## CuNiRuTa [I4̄m2, tetragonal]
DFT-HSE06 results
remark: doubtful: it includes the strain energy of another functional's geometry
formation energy: -0.19 eV atom⁻¹

## MoCu2 [R-3m]
DFT-HSE06 results
formation energy: 0.34 eV atom⁻¹

## SnCa₂S₃ [P3̄m1, trigonal]
MS1 results
formation energy: -1.61 eV atom⁻¹

## IrTi₂Si₂ [Immm, orthorhombic]
PET-OMat-S (machine-learned potential) results
formation energy: -0.84 eV atom⁻¹

## ZrOHI [R3̄m, rhombohedral]
HSE06+D3(BJ) results
formation energy: -1.89 eV atom⁻¹

## IrPtMo₆ [Pm3̄, cubic]
PET-OMAD-S (machine-learned potential) results
formation energy: -0.10 eV atom⁻¹

## BiCsSeTe [R3m, rhombohedral]
DFT (LDA) results
formation energy: -0.71 eV atom⁻¹

## InSBr [Pmn2₁, orthorhombic]
MACE-MPA-0+D3(BJ) (machine-learned potential) results
formation energy: -0.86 eV atom⁻¹

## InNb₄C₂O [P6̄m2, hexagonal]
DFT (LDA) results
remark: doubtful: it includes the strain energy of another functional's geometry
formation energy: -0.95 eV atom⁻¹

## TiCoNiAl [F-43m]
DFT-r2SCAN results
formation energy: -0.64 eV atom⁻¹

## Ir₄TiHf₃Y₂ [C222, orthorhombic]
PET-OMat-S (machine-learned potential) results
formation energy: -0.83 eV atom⁻¹

## Ir4Ni [R-3m]
PET-OMat-S (machine-learned potential) results
formation energy: 0.02 eV atom⁻¹

## Sr2CaB2O6 [C2/m]
DFT (LDA) results
remark: doubtful: it includes the strain energy of another functional's geometry
formation energy: -3.24 eV atom⁻¹

## Cd₄ZnS₂Te₃ [R3m, rhombohedral]
PET-OMat-S (machine-learned potential) results
formation energy: -0.51 eV atom⁻¹

## GaCoFe₂ [F4̄3m, cubic]
BEEF-vdW results
formation energy: -0.15 eV atom⁻¹

## CsK2CeCl6 [R3]
MACE-MPA-0 (machine-learned potential) results
formation energy: -2.22 eV atom⁻¹